Computed values

| formula | symmetry | theory | remark | mixing energy relative to Zr2Ni3 and Hf2Ni3 in the Cmce structure [meV atom⁻¹] |
|---|---|---|---|---|
| ordered Hf1.5Zr0.5Ni3 | Cm | DFT-LDA | doubtful: it includes the strain energy of another functional's geometry | 0.298 |
| Ni3ZrHf | Cmc2_1 | DFT-LDA | doubtful: it includes the strain energy of another functional's geometry | 1.131 |